Simulation summary

- bare tetragonal SrTiO3(001), TiO2-ended, ordered monolayer of the thiol C8H18S (R-SH → RS* + H*, R = octyl, H* on a surface anion), 4.95 molecules per nm², 3 per cell: rev-vdW-DF2 (remark: this kind of calculation missed its lab check; protons moved, so the layer isn't quite the equation's product) monolayer thickness (top atom of the uncoated surface to top atom of the molecules, excluding H) 11.3 Å